Q: What does r2SCAN with HSE06 band edges give for Zr on Y's site in pyrochlore Y2Ge2O7 in Fd-3m (remark: further charges may be stable)?
A: The unpaired electron count at charge +1 is 0.00 and the unpaired electron count at charge 0 is 1.

Task: estimate the r2SCAN+rVV10 with HSE06 band edges result for the point defect N$_{\mathrm{Te}}$ in MgZnTeSe in #160.
Answer: acceptor ionization energy (0/-1) 0.11 eV and (0/-1) level's depth below the conduction band minimum 2.43 eV

Task: estimate the PBE0 result for Si on Hf's site next to Ta on Hf's site in monoclinic HfO2 in P21/c.
Answer: (+2/+1) level relative to the valence band maximum 0.80 eV, (+1/0) level relative to the valence band maximum 5.06 eV and acceptor ionization energy (0/-1) 5.17 eV

Task: estimate the DFT-HSE06 result for the O$_{\mathrm{C}}$-Ge$_{\mathrm{Si}}$ associate in 4H-carborundum (remark: shallow levels aren't counted).
Answer: highest stable q 2 e and min. stable charge state 0 e